Calculated properties

| Compound | Symmetry | Theory | Energy relative to the composition-weighted average of HfSnO$_{4}$ and HfPbO$_{4}$ in their C2/c forms [meV atom⁻¹] |
|---|---|---|---|
| monoclinic Hf$_{2}$SnPbO$_{8}$ | C2 | rev-vdW-DF2 | 6.788 |